DFT results

compound, symmetry, case, method, remark, result
SiGe, Pmm2, "silicon-site cobalt (Co_Si) (site 3 of 5), substituted fraction x = 1/16", GGA-PBEsol, -, substitution energy 1.36 eV
Ta4Ir(100), I4/m, film thickness 10.7 Å, optB86b-vdW, doubtful: it includes the strain energy of another functional's geometry, surface energy 3.05 J/m²
CaFeNiSi2, I-4m2, "neutral silicon on the iron site (Si_Fe), pure-element reservoirs, 45-atom supercell", MACE-MPA-0 (machine-learned potential), -, defect formation energy 0.54 eV
Ca6PdSb2, P-62m, -, GGA-PBEsol, -, energy of formation -0.74 eV per atom
Nb10Mo(001), C2/m, film thickness 12.3 Å, SG4, -, work function 3.73 eV
Mg5SSe4, Imm2, -, DD-PBE0, -, calculated band gap 4.08 eV
ZrV2B2, I4/mmm, "(100) surface, 6.8 Å film", GGA-PBEsol, -, surface energy 3.32 J/m²
YIn2SnSe4, P2/m, "tin-site bismuth (Bi_Sn), substituted fraction x = 1/4", optB88-vdW, doubtful: it includes the strain energy of another functional's geometry, substitution energy 0.01 eV
AgCu5(010), Amm2, film thickness 7.9 Å, r2SCAN meta-GGA, -, mean distance to the nearest neighbour 2.455 Å; distance between the film's outermost nuclei 6.787 Å; shortest distance between two atoms 2.379 Å
Pt4Pd4Zn(110), I4/mmm, film thickness 11.6 Å, DFT-LDA, doubtful: it includes the strain energy of another functional's geometry, surface energy 2.27 J/m²
CsCdN3O6, R3, "neutral H interstitial, 33-atom cell", HSE06 hybrid DFT, -, calculated widest gap near the Fermi level 2.635 eV; calculated gap between filled and empty levels 2.635 eV; net spin moment of the cell 1 μB; largest spin moment on one atom 0.372 μB
TaNbGe, Pnma, "(001) surface, 12.7 Å film", BEEF-vdW, -, density of states within about 0.2 eV of the Fermi level 0.589 states/eV per atom
Mo2STe3, P3m1, "neutral oxygen at an interstitial site (O_i), pure-element reservoirs, 36-atom supercell", rVV10, -, defect formation energy 0.60 eV
Ba3Ir4Ge16, Fmmm, "barium-site strontium (Sr_Ba) (18-fold site), substituted fraction x = 1/6", GGA-PBEsol, -, density of states within about 0.4 eV of the Fermi level 0.439 states/eV per atom
TaNbW2C3, R3m, "carbon-site boron (B_C) (site 3 of 3), substituted fraction x = 1/12", r2SCAN meta-GGA, -, density of states within about 0.4 eV of the Fermi level 0.409 states/eV per atom
Mg2LaZn3, P6/mmm, "Ni substituting for Zn, 1 in 18", GGA-PBEsol, doubtful, substitution energy 0.23 eV